Relaxed structures from a DFT study of the etch step (*O)SiF3 + ClF3(g) → *OClF2 + SiF4(g) (ClF3 breaking the last Si-O back bond; once the site has reacted with 2 HF) on amorphous SiO2 with 4.1 F per nm²

They can include metastable forms, forms that only their symmetry keeps from distorting, and reference structures, such as a clean host or a free molecule. Many lattices were held, and may come from another functional. Learned potentials proposed many of the starting structures, and made any amorphous part.

A slab (1 Cl, 7 F, 8 H, 54 O and 28 Si atoms), relaxed in r2SCAN+rVV10 with the first 34 atoms held:
98
Lattice="12.0481 0 0 -0.1842 12.0409 0 0 0 25" pbc="T T F"
H 6.495 8.504 6
H 1.397 2.37 6.221
H 5.891 4.253 6.189
H 11.44 11.547 6.235
O 0.269 11.591 6.618
O 0.771 2.226 6.933
O 8.161 3.645 7.092
H 10.633 4.226 7.212
Si 6.606 3.958 7.436
Si 6.571 8.685 7.449
Si 0.771 0.764 7.654
O 7.192 10.182 7.744
H 2.94 4.14 7.884
Si 9.444 3.98 8.027
O 5.941 2.668 8.148
O 7.549 7.546 8.092
O 5.076 8.57 8.086
O 2.237 0.405 8.21
O 6.488 5.182 8.481
O 9.145 0.083 8.704
O 11.695 0.874 8.784
O 9.067 5.368 8.81
O 3.884 10.753 8.875
O 9.703 2.679 8.951
Si 7.654 6.183 8.968
Si 7.948 10.878 9.001
Si 3.326 0.06 9.347
Si 10.2 1.178 9.301
Si 4.285 9.267 9.312
O 8.806 9.659 9.647
O 2.968 8.441 9.835
O 6.863 11.426 10.101
O 5.329 9.28 10.562
O 2.308 11.819 10.685
Si 2.93 4.267 9.356
O 2.949 5.866 9.5
Si 5.339 2.523 9.637
O 4.482 1.148 9.662
O 4.3 3.698 10.006
O 1.691 3.589 10.196
O 7.379 6.461 10.539
O 6.628 2.686 10.597
Si 2.857 7.024 10.595
O 10.237 1.033 10.906
Si 9.307 9.552 11.189
O 1.45 6.802 11.371
O 10.877 9.861 11.359
O 4.162 7.034 11.569
Si 1.257 3.253 11.738
Si 7.17 11.531 11.715
O 11.696 3.04 11.821
O 8.994 8.09 11.778
Si 4.983 8.409 11.915
Si 7.467 2.561 11.973
O 9.01 3.108 11.952
Si 7.695 7.144 11.962
O 8.498 10.669 12.025
Si 10.347 2.169 12.061
Si 2.078 0.288 12.154
O 7.624 0.983 12.218
O 2.039 1.913 12.247
O 0.388 11.784 12.325
O 6.417 7.981 12.507
Si 11.702 10.384 12.641
O 1.648 4.533 12.684
Si 1.224 6.098 12.818
O 6.057 10.992 12.761
O 3.996 9.246 12.877
O 0.696 9.213 13.019
O 6.564 3.327 13.086
O 8.051 6.072 13.121
O 2.846 11.645 13.272
O 11.746 6.2 13.396
O 10.395 1.415 13.491
O 2.07 7.052 13.848
O 10.729 10.795 13.883
Si 3.481 10.322 13.976
Si 1.367 8.464 14.304
Si 6.216 10.923 14.401
Si 10.803 0.248 14.514
Si 8.414 6.268 14.674
F 7.09 9.652 14.748
F 8.071 2.536 14.773
Cl 6.524 3.06 14.83
Si 11.302 6.744 14.875
O 9.747 7.154 14.866
O 2.408 9.526 14.913
O 4.702 10.748 14.928
O 7.018 0.171 15.093
F 0.157 0.601 15.157
H 7.969 0.242 15.301
F 8.705 4.868 15.318
O 0.154 8.029 15.296
F 7.222 6.914 15.455
O 9.668 0.243 15.679
F 11.543 5.595 15.923
H 9.632 11.721 16.445
F 6.624 2.823 16.533
